First-principles data

| crystal | space group | theory | remark | result |
|---|---|---|---|---|
| Y$_{3}$NaSiS$_{7}$ | #173 | DFT (r2SCAN) | signs depend on the cell's orientation | SHG coefficient d$_{33}$ 5.50 pm/V; SHG coefficient d$_{31}$ -0.47 pm/V |
| GaSiAsSe | #156 | DFT (r2SCAN) | signs depend on the cell's orientation | SHG coefficient d$_{33}$ -6.74 pm/V; SHG coefficient d$_{22}$ 3.89 pm/V; SHG coefficient d$_{31}$ 3.27 pm/V |
| 4H-SnS$_{2}$ | #186 | DFT (r2SCAN) | signs depend on the cell's orientation | SHG coefficient d$_{31}$ -8.67 pm/V; SHG coefficient d$_{33}$ -4.99 pm/V |
| AgYSe$_{2}$ | #19 | DFT (r2SCAN) | signs depend on the cell's orientation | SHG coefficient d$_{14}$ -0.76 pm/V |
| V$_{5}$CdRb$_{4}$O$_{15}$Cl | #75 | DFT (r2SCAN) | signs depend on the cell's orientation | SHG coefficient d$_{31}$ 4.68 pm/V; SHG coefficient d$_{33}$ 0.77 pm/V |
| ZnMg$_{2}$P$_{2}$ | #156 | DFT (r2SCAN) | signs depend on the cell's orientation | SHG coefficient d$_{33}$ 24.5 pm/V; SHG coefficient d$_{22}$ 8.73 pm/V; SHG coefficient d$_{31}$ 2.25 pm/V |
| Al$_{5}$Sb$_{3}$Te$_{3}$ | #25 | DFT (r2SCAN) | signs depend on the cell's orientation | SHG coefficient d$_{31}$ 49.3 pm/V; SHG coefficient d$_{32}$ -45.5 pm/V; SHG coefficient d$_{33}$ 13.0 pm/V |
| CsCN$_{7}$ | #19 | DFT (r2SCAN) | signs depend on the cell's orientation | SHG coefficient d$_{14}$ -0.76 pm/V |